First-principles data

## Ga8Rh2Ni3 (Cmmm)
r²SCAN results
electrons per atom (filled shells, Ni 3d): 8.9
band centre from the Fermi level (filled shells, Ni 3d): -2.32 eV
electrons per atom (filled shells, Rh 4d): 8.4
band centre from the Fermi level (filled shells, Rh 4d): -3.02 eV
electrons per atom (filled shells, Ga 4s): 1.1
band centre from the Fermi level (filled shells, Ga 4s): -7.18 eV

## Ti3PS3 (I4132)
r²SCAN results
field gradient Vzz (Ti): -1.11 ×10²¹ V/m²
field gradient's asymmetry (Ti): 0.44
quadrupole coupling size (Ti): 6.66 MHz
highest NQR line (Ti): 1.40 MHz
field gradient Vzz (P): -0.08 ×10²¹ V/m²
field gradient's asymmetry (P): 0.00

## KHgSb (P63/mmc)
r2SCAN+rVV10 results
mean Bader charge (K): 0.79 e
mean Bader charge (Hg): -0.30 e
mean Bader charge (Sb): -0.49 e

## Li4Fe2WTeO12 (P1)
r2SCAN+U results
distance to the next valence band of its spin: 0.06 eV